First-principles data

crystal & symmetry & method & remark & energy of mixing from Pb3Sn3S4Se2 and Pb3Sn3S4Te2 in the P3m1 structure [meV/atom] \\
\hline
Pb6S8SeSn6Te3 & No. 8 & LDA & doubtful: it includes the strain energy of another functional's geometry & 3.423 \\